Calculated properties

According to r2SCAN+rVV10, the band of the skeletal bend at C bonded to Mo and O (mixed with the skeletal bend at Mo bonded to five C and O; skeletal bend at O bonded to C and Hf; the highest in wavenumber of 3 such; 2 modes per cell) at the reacting site after the step Mo(CO)6 → Mo(CO)5* + CO on hydroxylated m-HfO2(-111) (2.3 terminal OH and 2.3 μ-OH per nm²) (computational cell 1.3 nm² in area) (remark: not checked against measurements; the product may have lower forms) has an IR intensity per cell from the dynamic dipole normal to the surface of 0.8 km/mol.